{"formula": "gas-phase dissociative ionization e⁻ + HfCl4(NCMe) → HfCl4⁺ + MeCN + 2 e⁻", "case": "NCMe: acetonitrile", "xc": "CCSD(T)//ωB97X-D3(BJ)", "remark": "not checked against measurements", "thermodynamic threshold energy at 0 K [eV]": 12.25}
{"formula": "gas-phase ion-pair formation e⁻ + Ta(CH2SiMe3)Cl4 → TaCl4⁻ + CH2SiMe3⁺ (rearranged) + e⁻", "xc": "PBE0-D3(BJ)//ωB97X-D3(BJ)", "remark": "not checked against measurements; a ground state's spin is unsure", "thermodynamic threshold energy at 0 K [eV]": 7.18}
{"formula": "gas-phase dissociative ionization e⁻ + BMe2(dmp) → BMe(dmp) + CH3⁺ + 2 e⁻", "case": "dmp: 3-dimethylaminopropyl", "xc": "r2SCAN-D4//ωB97X-D3(BJ)", "remark": "not checked against measurements", "thermodynamic threshold energy at 0 K [eV]": 13.80}
{"formula": "reaction NbCl5(AsH3)(g) + e⁻ → NbCl5⁻(g) + AsH3⁺(g) + e⁻", "xc": "CCSD(T)//ωB97X-D3(BJ)", "remark": "not checked against measurements", "thermodynamic threshold energy at 0 K [eV]": 6.90}
{"formula": "gas-phase dissociative electron attachment e⁻ + FeCpCl → FeCp⁻ + Cl", "xc": "CCSD(T)//ωB97X-D3(BJ)", "remark": "not checked against measurements", "thermodynamic threshold energy at 0 K [eV]": 3.98}
{"formula": "gas-phase dissociative ionization e⁻ + Pd(OH)(hfac) → Pd(hfac)⁺ + OH + 2 e⁻", "case": "hfac: hexafluoroacetylacetonato", "xc": "r2SCAN-D4//ωB97X-D3(BJ)", "remark": "not checked against measurements", "thermodynamic threshold energy at 0 K [eV]": 11.00}
{"formula": "gas-phase dissociative ionization e⁻ + MnCp(CO)2(N2) → MnCp(CO)(N2) + CO⁺ + 2 e⁻", "xc": "PBE0-D3(BJ)//ωB97X-D3(BJ)", "remark": "the double hybrid and the other functionals disagree; a ground state's spin is unsure", "thermodynamic threshold energy at 0 K [eV]": 15.71}
{"formula": "Mg(NiPr2)⁻ formation by electron attachment to gas-phase MgH(NiPr2) with loss of a neutral hydrogen atom", "xc": "ωB97M-V//ωB97X-D3(BJ)", "remark": "not checked against measurements", "thermodynamic threshold energy at 0 K [eV]": 2.09}
{"formula": "gas-phase ion-pair formation e⁻ + GaCl2(hfac) → GaCl2⁺ + hfac⁻ + e⁻", "case": "hfac: hexafluoroacetylacetonato", "xc": "PBE0-D3(BJ)//ωB97X-D3(BJ)", "remark": "not checked against measurements", "thermodynamic threshold energy at 0 K [eV]": 8.49}
{"formula": "the gas-phase ion-pair formation e⁻ + SnMe2(NMe2) → SnMe2⁻ + NMe2⁺ (rearranged) + e⁻", "xc": "r2SCAN-D4//ωB97X-D3(BJ)", "remark": "not checked against measurements", "thermodynamic threshold energy at 0 K [eV]": 6.69}
{"formula": "gas-phase dissociative ionization e⁻ + VH(OEt)3 → VH(OEt)2 + OEt⁺ (rearranged) + 2 e⁻", "xc": "PBE0-D3(BJ)//ωB97X-D3(BJ)", "remark": "not checked against measurements", "thermodynamic threshold energy at 0 K [eV]": 9.58}
{"formula": "gas-phase dissociative ionization e⁻ + AlMe2(OtBu) → AlMe(OtBu)⁺ + CH3 + 2 e⁻", "xc": "CCSD(T)//ωB97X-D3(BJ)", "remark": "not checked against measurements", "thermodynamic threshold energy at 0 K [eV]": 9.73}